1. InGaZnO4 (amorphous, quench rate = 270 K/ps), In atom (bonded to 5 O; 2.72 Å from the defect) at interstitial H (charge -1; as a hydroxyl; nearest metals Ga at 2.5 Å, Ga at 2.6 Å, Zn at 2.6 Å, In at 2.7 Å and Ga at 2.8 Å): r2SCAN meta-GGA (remark: such values missed their lab check, which had only other elements; a learned potential made the glass; it may ionize in a larger cell; metals trap two of the electrons, and in HSE06 such forms are almost never as stable as charge +1; includes a lasting rearrangement of the glass) ¹¹⁵In quadrupole coupling C_Q (eQV_zz/h) -180 MHz, quadrupolar asymmetry 0.59
2. amorphous InGaO_x (In/Ga = 1/1), In atom (bonded to 6 O at 2.07 to 2.27 Å), defect-free, melt-quenched sample 2: LAK on r2SCAN geometries (remark: such values missed their lab check, which had only other elements; a learned potential made the glass) ¹¹⁵In quadrupole coupling C_Q (eQV_zz/h) -194 MHz